DFT results

At the HSE06 + spin-orbit coupling level, holes in CaCuScTe2Se (Cmcm) shows a maximum power factor divided by relaxation time at room temperature with a Seebeck coefficient magnitude of at least 100 μV/K of 3.8 ×10¹⁰ W/(m K² s). According to HSE06 + spin-orbit coupling, holes in FeSi4P4 (P1) has a (S²σ/τ)_max at room temperature of 9.0 ×10¹⁰ W/(m K² s), a (S²σ/τ)_max at T = 600 K of 32 ×10¹⁰ W/(m K² s) and a (S²σ/τ)_max at T = 900 K of 53 ×10¹⁰ W/(m K² s).